Simulation summary

## hydroxylated monoclinic HfO2(-111), with 2.3 terminal OH and 2.3 bridging OH per nm², reaction O-HfCl3* + O → O-HfOCl2* + Cl (ligand's substitution by a radical; following O-H* + HfCl4 → O-HfCl3* + HCl; the grafted Hf is bonded to two O and one OH of the surface), 1.31 nm² cell
rev-vdW-DF2//r²SCAN+rVV10 results
remark: not checked against measurements
E(separated products) − E(separated reactants): -0.71 eV

## Ru(MeCp)2 adsorbed on Ru(0001) precovered with 7.5 O per nm², 1.59 nm² cell
rev-vdW-DF2 results
remark: this method missed its lab check on clean surfaces
binding energy to the surface (negative if bound): -1.38 eV
ΔE_ads relative to the clean surface (positive = weaker adsorption): -0.08 eV

## bixbyite In2O3 (Ia-3), Si on In's site next to Zn on In's site, charge +1, spin 1/2, on the In site with 6 O at a mean 2.19 Å and the In site with 6 O at a mean 2.19 Å, about C1 symmetry, nucleus: O with 1 Si at 1.65 Å and 1 In at 2.33 Å, 2.23 Å from the atom with the most spin
r²SCAN on HSE06 geometries results
remark: a lower, rearranged state exists; in a test radical the isotropic part was over 25% off the all-electron value
¹⁷O Fermi contact term: -67.2 MHz
anisotropic part b of the ¹⁷O hyperfine interaction (A∥ = a_iso + 2b): -67.4 MHz

## Ti(CH3)Cl3* → TiCl3* + CH3* on C54-TiSi2(111) (Si-terminated) with 17.6 Ti/nm² preadsorbed, 1.36 nm² cell
harmonic transition-state theory on optB88-vdW//rev-vdW-DF2 results
remark: the same calculation in rev-vdW-DF2 missed its lab check on clean surfaces' barriers; the program warned about an electronic state; it may split as it lands; may be too fast, as any rise to the separated fragments isn't counted
decadic logarithm of the forward rate coefficient in s⁻¹ at 200 °C: 5.7
decadic logarithm of the forward rate coefficient in s⁻¹ at 300 °C: 7.0
decadic logarithm of the forward rate coefficient in s⁻¹ at 400 °C: 8.0

## InGaZnO4 in a low-density amorphous state at 5.24 g/cm³, Ga atom (with a share of the trapped electrons; neighbours O at 1.86, 1.93 and 1.93 Å; nearest metal Ga at 2.55 Å; 1.32 Å from the defect) at an O vacancy (charge 0; the missing O was bonded to 2 Ga and 1 Zn; nearest metals Ga at 1.3 Å, Ga at 1.5 Å, Zn at 3.1 Å, Ga at 3.9 Å and In at 3.9 Å)
r2SCAN results
remark: a learned potential made the glass
defect-induced increase in the s-electron population of the atom's sphere: 0.07

## Co(CO)3(NO) adsorbed on the Si-terminated CoSi2(111) surface pre-covered by 5.4 N nm⁻², 1.12 nm² cell
rev-vdW-DF2 results
remark: the surface itself rearranges; the layer rearranges into a higher form than its reference, and a lower one may exist; the layer has a lower arrangement that the search missed; may include a further rebuilding of the surface; the layer is metastable
nearest-neighbour Co_ads–Si_surf distance: 2.38 angstrom
nearest-neighbour N_ads–Si_surf distance: 1.74 angstrom
nearest-neighbour O_ads–Si_surf distance: 1.69 angstrom
d_max(Co-C) within the adsorbate: 1.85 angstrom
d_max(C-O) within the adsorbate: 1.15 angstrom
intra-adsorbate Co–N bond length: 1.95 angstrom

## gas-phase protolysis Ti(CH3)2Cp2 + HCl → Ti(CH3)2CpCl + CpH
PBE0-D3(BJ)//ωB97X-D3(BJ) results
remark: the same calculation in ωB97M-V missed its lab check on transition metals' reaction enthalpies
H(products) − H(reactants) at 298 K: -25.9 kJ/mol

## C-type yttrium(III) oxide, pair made of a substitutional hafnium impurity at the yttrium site and a substitutional nitrogen impurity at the oxygen site, charge 0, C1 symmetry, local vibrational mode: the only one
r2SCAN results
remark: its lab check passed, but had no case like this
mode frequency (harmonic): 707 cm^-1
harmonic wavenumber after ¹⁴N → ¹⁵N isotopic substitution at the defect N atom: 690 cm^-1

## amorphous oxide of In and Zn in the atomic ratio 1:3, Zn atom (bonded to 4 O; to 5 O without the defect; 3.93 Å from the defect) at an O vacancy with one H 4.1 Å away (charge -1; as H on metal; the missing O was bonded to 1 In and 3 Zn; the metals nearest to the vacant site are In at 1.4 Å, Zn at 1.8 Å, Zn at 2.1 Å, Zn at 2.7 Å and Zn at 3.3 Å)
HSE06 on r²SCAN geometries results
remark: such values missed their lab check; a learned potential made the glass; it may ionize in a larger cell; metals trap two of the electrons, and in HSE06 such forms are almost never as stable as charge +1; the sign means little, as η is near 1
⁶⁷Zn NMR quadrupolar coupling parameter C_Q: -17.8 MHz

## cleavage of the Si–Sn bond by aqueous HF2⁻ in the SiH2(OH)-SnH3 cluster model of SiGeSn, 3 further explicit waters, etchant at 1 mol/L, associative path
LC-ωPBE-D3(BJ)/SMD//B3LYP-D4 results
remark: this method missed its lab check; in ωB97M-V/SMD it lies below a neighboring minimum, so is no barrier from that side
Gibbs energy of the Si–Sn cleavage transition state (TS2) at 25 °C measured from the reactants at infinite separation: 44.2 kJ/mol
G(TS4) − G(separated reactants) for H transfer at 25 °C: 13.8 kJ/mol

## gallium(III) nitride (GaN), pair made of a substitutional aluminum impurity at the gallium site and fluorine at an interstitial site, charge 0, spin 1/2, about Cs symmetry, nucleus: N with 4 Ga at 1.93 to 1.97 Å, 2.69 Å from the atom with the most spin
HSE06 results
remark: this charge is never the stable one
a_iso(¹⁴N): 16.0 MHz
axial part b of the ¹⁴N hyperfine interaction (A∥ = a_iso + 2b): 4.31 MHz
¹⁴N nuclear quadrupole coupling constant: 0.32 MHz
EFG asymmetry parameter η: 0.74
net unpaired spin inside the atomic Voronoi polyhedron: 0.078 electrons
s-projected spin magnetization within the atom's PAW sphere: 0.006 electrons

## bare Co(0001) slab, recoil ejection of Co from the surface, kick 50° from the outward normal at a random open azimuth to the Co atom, which has 9 Co-Co bonds to the surface and is outermost, 0.63 nm² cell at 0 K
r²SCAN+rVV10 on r²SCAN geometries results
remark: the same calculation in r2SCAN missed its lab check on differences between elements' cohesive energies
energy to remove a neutral Co atom to infinity without relaxation: 6.25 eV

## monoclinic zirconium oxide, substitutional nitrogen impurity at the oxygen site, on the O site with 3 Zr neighbours at a mean 2.09 Å, net spin 0 μB at charge +1 and 1 μB at charge 0
r2SCAN results
remark: one charge is never the lowest (negative U); a lower electronic state was found; one vibration describes it poorly; from an extrapolated curve; such barriers missed their lab check, and real ones can be far lower
classical e⁻ capture barrier (CCD curve crossing, q_initial = +1): 0.05 eV

## amorphous In-Ga-Zn oxide (In:Ga:Zn = 10:1:1), O atom (bonded to 3 In and 1 Ga; 2.75 Å from the defect) at an O vacancy with one H 2.6 Å away (charge -1; as H on metal; the missing O was bonded to 3 In; the metals nearest to the vacant site are In at 1.9 Å, In at 2.2 Å, In at 2.3 Å, In at 2.9 Å and Zn at 3.2 Å)
r2SCAN results
remark: not checked against measurements; a learned potential made the glass; it may ionize in a larger cell; metals trap two of the electrons, and in HSE06 such forms are almost never as stable as charge +1; without the cell's charged background, about 0.2 eV higher per unit of positive charge; with the core hole its sign may differ
initial-state O 1s core-level binding energy shift relative to the O average in the defect-free film: 0.51 eV
O 1s binding energy shift in the initial-state approximation, relative to the same atom without the defect: 0.04 eV

## gas-phase protolysis Ti(CH3)2Cp2 + N2H4 → Ti(NH2NH)(CH3)Cp2 + CH4
PW6B95-D3(BJ)//ωB97X-D3(BJ) results
remark: the same calculation in ωB97M-V missed its lab check on activation energies
enthalpy of the singlet transition state relative to the separated reactants at 298 K: 96.6 kJ/mol

## 4H-silicon carbide, pair made of a substitutional boron impurity at the carbon site and a substitutional sulfur impurity at the carbon site, in its lowest form at each charge
HSE06 results
remark: not checked against measurements
lowest principal value of the force dipole tensor at defect charge q = -1, Fermi level at the top of the valence band (positive when it dilates the crystal): 20.7 eV
P2 (principal elastic dipole components ordered P1 ≤ P2 ≤ P3, positive = expansive), q = -1, EF = E_VBM: 23.6 eV
largest principal value of the elastic dipole tensor in charge state -1 with the Fermi level at the VBM (positive for lattice expansion): 25.4 eV

## the aqueous cleavage of the Si-O bond of SiF3-OZr(OH)3 (a cluster model of a silicate of Zr) by acid hydrolysis with H3O⁺, 3 further explicit waters, etchant at 1 mol/L, associative path
ωB97M-V/C-PCM//B3LYP-D4 results
remark: this method missed its lab check; includes the metal's uptake of water; the metal may hold too few waters; forms with a further bridge, which can be much lower, were left out
ΔG(separated reactants → product complex) at 25 °C: -36.5 kJ/mol

## cubic tantalum metal (Ta) (Im-3m), zirconium on the tantalum sublattice at the γus configuration for (110) slip by 1/2[1-11]
RPBE on r²SCAN geometries results
remark: not checked against measurements
segregation energy at the site closest to the fault plane (negative = bound): -0.250 eV

## reaction Rh(Me-amd)(CO)2* → Rh(Me-amd)(CO)* + CO* on Rh(111) precovered with 5.1 C2H5 per nm², 1.57 nm² cell, Me-amd: N,N'-dimethylacetamidinate
rev-vdW-DF2 results
remark: this method missed its lab check on clean surfaces' barriers
TS energy shift, covered minus clean surface, gas-referenced: 1.87 eV

## reaction Cu(P(CH3)3)(Cp)* → Cu(Cp)* + P(CH3)3* on Al/Cu-terminated θ-CuAl2(101)
rev-vdW-DF2 results
remark: this method puts whole depositions too far uphill; a bond is so stretched that an adsorbate may be little more than its pieces
ΔE_rxn (species adsorbed separately): -0.75 eV

## reaction SiH3N(CH3)2* → N(CH3)2* + SiH3* on Ni-terminated δ-Ni2Si(100) (axes b < a < c) precovered with 13.4 Si per nm², 1.05 nm² cell
rev-vdW-DF2 results
remark: this method missed its lab check on clean surfaces' barriers; the surface itself rearranges
activation barrier relative to the adsorbed reactant: 0.52 eV
ETS relative to the gas-phase reactant: -0.48 eV

## HfSiO4 (I41/amd), Bi on Hf's site, charge 0, spin 1/2, about D2d symmetry, nucleus: O with 1 Si at 1.63 Å, 1 Hf at 2.12 Å and 1 Bi at 2.35 Å, 2.35 Å from the atom with the most spin, mean of 4 alike
r²SCAN on HSE06 geometries results
e²qQ/h for ¹⁷O: 2.99 MHz
net unpaired spin inside the atomic Voronoi polyhedron: 0.061 electrons

## amorphous oxide of Ga and Zn in the atomic ratio 1:5, O atom (bonded to 4 Zn; 3.03 Å from the defect) at interstitial H (charge +1; as a hydroxyl; nearest metals Zn at 2.4 Å, Zn at 2.4 Å, Zn at 2.5 Å, Zn at 2.5 Å and Zn at 2.7 Å)
r2SCAN results
remark: such values missed their lab check; a learned potential made the glass
C_Q (e²qQ/h) of ¹⁷O: 2.65 MHz
EFG asymmetry parameter η: 0.84

## 2×1-reconstructed (100) face of silicon with each row consisting of identically oriented NH2–Si–Si–H dimers, band of the wag of NH2 bonded to Si (4 modes per cell) at the reacting site before the step N-H* + MoO2Cl2 → N-MoO2Cl* + HCl, 1.2 nm² cell
PBEsol results
harmonic freq. (intensity-weighted avg.): 521 cm^-1

## Ca-Ti codoped zincblende Al0.67Sc0.33N with 4.17% and 4.17% of the cations replaced, respectively, stress-free, one quasi-random Al28Sc16Ti2Ca2N48 cell
HSE06 on r²SCAN+rVV10 geometries results
remark: not checked against measurements
valence-band maximum relative to that of the wurtzite phase, aligned at the anions: 0.14 eV
conduction band minimum relative to that of the wurtzite phase, anion-aligned: -0.09 eV

## rutile stannic oxide (P42/mnm), substitutional sulfur impurity at the oxygen site, charge +1, spin 1/2, about C2v symmetry, nucleus: Sn with 6 O at 2.04 to 2.08 Å, 4.85 Å from the atom with the most spin, mean of 4 alike
HSE06 results
remark: this charge is never the stable one
net unpaired spin inside the atomic Voronoi polyhedron: 0.000 electrons
d-orbital spin population in the atom's PAW sphere: 0.001 electrons

## Rh atom dissolved interstitially in amorphous LaAlO3, Fermi level at mid-gap
DD-PBE0 on r²SCAN geometries results
remark: not checked against measurements; a learned potential made the glass
q of the most stable charge state: 1 e

## an extra B atom in amorphous TiB2, relaxed from the largest voids, mean over sites
r2SCAN results
remark: not checked against measurements; a learned potential made the glass; the glass settled further at some sites
E_sol (ref. bulk B): -0.29 eV

## hexagonal zirconium (Zr) (P63/mmc), in shear on (10-10) along [-12-10], other stresses relaxed
r2SCAN results
initial shear modulus: 44 GPa

## elementary step SiH3Cl* → SiH2Cl* + H* on Mo3Si(110) (Si termination) with PF3 pre-adsorbed at 3.7 per nm², 1.35 nm² cell
r²SCAN+rVV10//rev-vdW-DF2 results
remark: not checked against measurements; the layer rearranges into a higher form than its reference, and a lower one may exist
ΔE_rxn (species adsorbed separately): -0.06 eV

## cubic scandium(III) oxide (Ia-3), pair made of a substitutional magnesium impurity at the scandium site and an oxygen-site vacancy, in its lowest form at each charge
HSE06 results
remark: the supercell may bias an open shell's anisotropy; not checked against measurements
formation energy relative to the unstrained crystal at -1.5% hydrostatic volume strain, defect charge 0: -28 meV
formation energy relative to the unstrained crystal at +1.5% hydrostatic volume strain, defect charge 0: 18 meV
E_f(ε) − E_f(0) for charge state q = 0, biaxial strain ε = -2% in the (001) plane, most favorable orientation: -84 meV
E_f(ε) − E_f(0) for charge state q = 0, biaxial strain ε = +2% in the (001) plane, most favorable orientation: -9 meV
E_form(ε = -1%) − E_form(ε = 0), uniaxial σ ∥ [110], q = 0, lowest-energy orientation: -25 meV
E_form(ε = +1%) − E_form(ε = 0), uniaxial σ ∥ [110], q = 0, lowest-energy orientation: -12 meV

## aluminum nitride (AlN), pair made of a substitutional magnesium impurity at the aluminum site and a substitutional zirconium impurity at the aluminum site, in its lowest form at each charge
DD-r²SCAN results
remark: not checked against measurements
V_rel (q = 0): 12.6 Å^3
dE_f/dε for biaxial strain in the (001) plane, tension positive, q = 0: -366 meV/%
dE_f/dε for uniaxial stress ∥ [100] (ε > 0 in tension, q = 0, min. over orientations): -140 meV/%
strain derivative of the defect formation energy for uniaxial stress along [100] (tensile strain positive), charge state 0, maximum over defect orientations: -126 meV/%